First-principles data

According to r2SCAN+rVV10, single Al atom on freestanding 1H-WSe<sub>2</sub> monolayer with two adjacent Se vacancies in the top Se layer (remark: not checked against measurements) has an energy barrier for penetration through the sheet from above, measured from the landing site of 2.80 eV and a through-sheet diffusion barrier from below, starting at the landing site of 1.67 eV.
At the r2SCAN+rVV10 level, Cu adatom on free-standing graphene with a divacancy having 4 edge C atoms substituted by O (remark: not checked against measurements) shows a through-sheet diffusion barrier from where the atom lands of 0.55 eV.
According to HSE06+rVV10 on r2SCAN+rVV10 geometries, one Zn atom on free-standing monolayer 1T-SnS2 with two S vacancies, one in each face and as close as they can be (remark: not checked against measurements) has a through-sheet diffusion barrier from where the atom lands of 0.51 eV.
At the r2SCAN+rVV10 level, Co adatom on free-standing graphene with a divacancy having 4 edge C atoms substituted by O (remark: not checked against measurements; the atom falls into the opening, which then holds it; leaving the opening costs more) shows a through-sheet diffusion barrier from where the atom lands of 0.00 eV.
At the RPBE on r2SCAN+rVV10 geometries level, Cr adatom on free-standing graphene with a divacancy having 4 edge C atoms substituted by O (remark: not checked against measurements; may not be converged; assumes that the spin changes freely; leaving the opening costs more) shows a through-sheet diffusion barrier from where the atom lands of 0.55 eV and a cross-layer diffusion barrier from the global-minimum site of 1.79 eV.
According to rev-vdW-DF2 on r2SCAN+rVV10 geometries, Pb single atom on divacancy-defective freestanding h-BN monolayer (remark: not checked against measurements; leaving the opening costs more) has a through-sheet diffusion barrier from where the atom lands of 2.52 eV.
At the HSE06+rVV10 on r2SCAN+rVV10 geometries level, single Hf atom on suspended 1H-MoS<sub>2</sub> monolayer with a 21.8° 5-7 tilt grain boundary having Mo-Mo bonds (remark: not checked against measurements; leaving the opening costs more) shows a through-sheet diffusion barrier from where the atom lands of 1.34 eV.
According to HSE06+rVV10 on r2SCAN+rVV10 geometries, Cr adatom on free-standing O-doped 1H-MoS<sub>2</sub> monolayer (one upper-face S replaced by O) (remark: not checked against measurements; the path crosses beside the opening; assumes that the spin changes freely) has an energy barrier for penetration through the sheet from above, measured from the landing site of 3.61 eV, a through-sheet diffusion barrier from below, starting at the landing site of 3.53 eV and a cross-layer diffusion barrier from the global-minimum site of 3.77 eV.
According to r2SCAN+rVV10, a single Cu adatom on suspended single-layer 1H-MoS<sub>2</sub> containing one S vacancy in its upper face, at 4% biaxial tension (remark: not checked against measurements; the top is a crossing of two electronic states; from below, a trap on the path costs more to leave) has an energy barrier for penetration through the sheet from above, measured from the landing site of 2.51 eV and a through-sheet diffusion barrier from below, starting at the landing site of 1.67 eV.
At the HSE06+rVV10 on r2SCAN+rVV10 geometries level, one Pt atom on free-standing single-layer 1H-MoS<sub>2</sub> with 3 vacant S columns around one ring (remark: not checked against measurements; assumes that the spin changes freely; leaving the opening costs more) shows a through-sheet diffusion barrier from where the atom lands of 0.82 eV.
At the rev-vdW-DF2 on r2SCAN+rVV10 geometries level, lone Ni atom on a substrate-free h-BN monolayer having a single vacancy at an B site (remark: not checked against measurements; leaving the opening costs more) shows a through-sheet diffusion barrier from where the atom lands of 0.86 eV.
According to rev-vdW-DF2 on r2SCAN+rVV10 geometries, one Na atom on free-standing monolayer 1H-WS2 with one W vacancy (remark: not checked against measurements; leaving the opening costs more) has a through-sheet diffusion barrier from where the atom lands of 1.17 eV.